First-principles data

ScSbO3 (R-3) was studied in r2SCAN meta-GGA, where its shear modulus equals 20 GPa and its Young modulus equals 49 GPa.
ordered Ta0.5Nb0.5C (R-3m) was studied in r2SCAN+rVV10, where its shear modulus equals 227 GPa and its Young modulus equals 555 GPa.